Simulation summary

* thermal ALD of TaN on N-terminated ε-TaN(10-11) from Ta(N(CH3)2)5, then NH3, doses: 10 Pa for 2 s then 100 Pa for 10 s, with 5 s purges: a mean-field microkinetic model on r2SCAN+rVV10//rev-vdW-DF2 (worse than guessing on published processes) (remark: this model missed its lab check; the model lacks some of a nitride's states, so a lack of growth may be false; the model has no sink for the precursor's carbon, so any that stays limits growth; no growth of TaN, with solid C favoured; that may be false, as this functional puts deposition too far uphill) net growth per cycle of nitrogen at a deposition temperature of 200 °C 0.00 atoms/nm², net growth per cycle of tantalum at a deposition temperature of 200 °C 0.00 atoms/nm², net growth per cycle of nitrogen at a deposition temperature of 300 °C 0.0098 atoms/nm², net growth per cycle of tantalum at a deposition temperature of 300 °C 0.0059 atoms/nm²